Compound  Symmetry  Functional  Energy of mixing from InAlO3 and YAlO3 in the R32 structure [meV/atom]
YInAl2O6  R3  PBEsol  -8.141